Calculated properties

tungsten carbide WC in P-6m2, no. 187, O_i diffusion, at the highest-energy saddle point for 3D diffusion, O coordinated by 1 C and 1 W | r²SCAN (remark: rough, from a coarse k-mesh) | defect relaxation volume: 9.4 Å3